compound & space group & theory & result \\
\hline
Li$_{5}$BaCd & P4/mmm & r²SCAN+rVV10 & net spin moment 0.00 μ_B/atom \\
BaRhPd & Imma & r²SCAN & formation energy per atom -0.38 eV/atom \\
ScCo$_{2}$Ge$_{2}$ & I4/mmm & r²SCAN & integrated solar absorptance A$_{sol}$ of an optically flat surface 46 %; quasi-static Q$_{LSPR}$ (−ε$_{1}$/ε$_{2}$) at 633 nm 0.02; spectral reflectance at 633 nm 46 %; luminous transmittance in daylight (10 nm film) 36 %; reflectance difference between polarizations at 633 nm 26 points; ratio of the second-largest to the largest principal plasma energy 0.96 \\
CaAcTl2 & Fm-3m & r²SCAN & cell volume per atom 32.3 Å3/atom \\